Computed values

formula & system & theory & remark & result \\
\hline
ionization of [In(C$_{2}$H$_{6}$O$_{7}$P$_{2}$)(OH)(H$_{2}$O)$_{3}$] in water to its conjugate base [In(C$_{2}$H$_{5}$O$_{7}$P$_{2}$)(OH)(H$_{2}$O)$_{3}$]⁻ and H⁺ & ligand, in any protonation state: 1-hydroxyethane-1,1-diphosphonate & ωB97M-V/SMD//B3LYP-D4 with no outer waters and a literature proton hydration energy & this method missed its lab check; the method's mean absolute error on like measurements is 4.1 log units & pKa at 25 °C 0.5; standard Gibbs energy of reaction at 25 °C 3.1 kJ/mol \\
ionization of [Ge(C$_{2}$H$_{3}$O$_{2}$)(OH)$_{3}$(H$_{2}$O)] in water to its conjugate base [Ge(C$_{2}$H$_{3}$O$_{2}$)(OH)$_{4}$]⁻ and H⁺ & ligand, in any protonation state: acetate & ωB97M-V/SMD//B3LYP-D4 with no outer waters and a literature proton hydration energy & this method missed its lab check; the method's mean absolute error on like measurements is 4.1 log units & pKa at 25 °C -0.1; standard Gibbs energy of reaction at 25 °C -0.7 kJ/mol \\
aqueous-phase conversion of [Ta(O$_{2}$)(OH)$_{4}$(H$_{2}$O)]⁻ to [Ta(O$_{2}$)(OH)$_{5}$]²⁻ with release of H⁺ & ligand, in any protonation state: peroxide & ωB97M-V/SMD//B3LYP-D4 with 12 explicit outer waters & this method missed its lab check; the method's mean absolute error on like measurements is 1.6 log units & pKa at 25 °C 5.4; standard Gibbs energy of reaction at 25 °C 30.8 kJ/mol \\
deprotonation of [MoF(H$_{2}$O)$_{5}$]²⁺ in water to give [MoF(OH)(H$_{2}$O)$_{4}$]⁺ and H⁺ & - & ωB97M-V/SMD//B3LYP-D4 with 12 explicit outer waters & this method missed its lab check; the method's mean absolute error on like measurements is 1.6 log units & pKa at 25 °C 5.9; standard Gibbs energy of reaction at 25 °C 33.8 kJ/mol \\
deprotonation of [In(OH)(H$_{2}$O)$_{5}$]²⁺ in water to give [In(OH)$_{2}$(H$_{2}$O)$_{4}$]⁺ and H⁺ & - & ωB97M-V/SMD//B3LYP-D4 with 12 explicit outer waters plus a DLPNO-CCSD(T) correction found without them & the same calculation in ωB97M-V/SMD missed its lab check; the method's mean absolute error on like measurements is 1.9 log units & pKa at 25 °C 2.9 \\
aqueous equilibrium C6H6O7²⁻ ⇌ C6H5O7³⁻ + H⁺ & ligand, in any protonation state: citrate & PBE0-D3(BJ)/SMD//B3LYP-D4 with no outer waters and a literature proton hydration energy & the same calculation in ωB97M-V/SMD missed its lab check; the method's mean absolute error on like measurements is 3.8 log units & pKa at 25 °C 15.2 \\
deprotonation of aqueous [Ir(NH$_{3}$)(H$_{2}$O)$_{5}$]³⁺ to give [Ir(NH$_{3}$)(OH)(H$_{2}$O)$_{4}$]²⁺ and H⁺ & - & ωB97M-V/C-PCM//B3LYP-D4 with no outer waters and a literature proton hydration energy & the same calculation in ωB97M-V/SMD missed its lab check & pKa at 25 °C -9.5 \\
aqueous equilibrium [LaF5]²⁻ + H2O ⇌ [LaF5(OH)]³⁻ + H⁺ & - & LC-ωPBE-D3(BJ)/SMD//B3LYP-D4 with no outer waters and a literature proton hydration energy & the same calculation in ωB97M-V/SMD missed its lab check; the method's mean absolute error on like measurements is 4.1 log units & pKa at 25 °C 23.0 \\
aqueous equilibrium [CoF5(H2O)]²⁻ ⇌ [CoF5(OH)]³⁻ + H⁺ & - & ωB97M-V/SMD//B3LYP-D4 with 12 explicit outer waters & this method missed its lab check; the method's mean absolute error on like measurements is 1.6 log units; a species may have a lower form & pKa at 25 °C 10.5; standard Gibbs energy of reaction at 25 °C 59.9 kJ/mol \\
deprotonation of [Ga(OH)(H$_{2}$O)$_{5}$]²⁺ in water to give [Ga(OH)$_{2}$(H$_{2}$O)$_{4}$]⁺ and H⁺ & - & ωB97M-V/SMD//B3LYP-D4 with 12 explicit outer waters plus a DLPNO-CCSD(T) correction found without them & the same calculation in ωB97M-V/SMD missed its lab check; the method's mean absolute error on like measurements is 1.9 log units; a structure keeps a stray imaginary mode & pKa at 25 °C 3.7 \\
the aqueous equilibrium H3NSO3 ⇌ H2NSO3⁻ + H⁺ & ligand, in any protonation state: sulfamate & PBE0-D3(BJ)/SMD//B3LYP-D4 with 12 explicit outer waters & the method's mean absolute error on like measurements is 1.6 log units & pKa at 25 °C 1.1 \\
aqueous-phase conversion of [Ni(C$_{6}$H$_{5}$O$_{7}$)(H$_{2}$O)$_{3}$]⁻ to [Ni(C$_{6}$H$_{5}$O$_{7}$)(OH)(H$_{2}$O)$_{2}$]²⁻ with release of H⁺ & ligand, in any protonation state: citrate & ωB97M-V/SMD//B3LYP-D4 with 12 explicit outer waters & this method missed its lab check; the method's mean absolute error on like measurements is 1.6 log units & pKa at 25 °C 10.9; standard Gibbs energy of reaction at 25 °C 62.4 kJ/mol \\
deprotonation of aqueous [Ti(OH)(H$_{2}$O)$_{5}$]³⁺ to give [TiO(H$_{2}$O)$_{5}$]²⁺ and H⁺ & - & ωB97M-V/C-PCM//B3LYP-D4 with no outer waters and a literature proton hydration energy & the same calculation in ωB97M-V/SMD missed its lab check & pKa at 25 °C -25.3 \\
the aqueous equilibrium C2H4O3 ⇌ C2H3O3⁻ + H⁺ & ligand, in any protonation state: glycolate & PBE0-D3(BJ)/SMD//B3LYP-D4 with no outer waters and a literature proton hydration energy & the same calculation in ωB97M-V/SMD missed its lab check; the method's mean absolute error on like measurements is 3.8 log units & pKa at 25 °C 5.8 \\
ionization of [Zr(HPO$_{4}$)(OH)$_{2}$(H$_{2}$O)$_{3}$] in water to its conjugate base [Zr(HPO$_{4}$)(OH)$_{3}$(H$_{2}$O)$_{2}$]⁻ and H⁺ & ligand, in any protonation state: phosphate & r2SCAN-D4/SMD//B3LYP-D4 with 12 explicit outer waters & the same calculation in ωB97M-V/SMD missed its lab check; the method's mean absolute error on like measurements is 2.6 log units & pKa at 25 °C 3.2 \\
ionization of [TaO(C$_{2}$H$_{4}$NO$_{2}$)(OH)$_{2}$(H$_{2}$O)] in water to its conjugate base [TaO(C$_{2}$H$_{4}$NO$_{2}$)(OH)$_{3}$]⁻ and H⁺ & ligand, in any protonation state: glycinate & LC-ωPBE-D3(BJ)/SMD//B3LYP-D4 with no outer waters and a literature proton hydration energy & the same calculation in ωB97M-V/SMD missed its lab check; the method's mean absolute error on like measurements is 4.1 log units & pKa at 25 °C 6.8 \\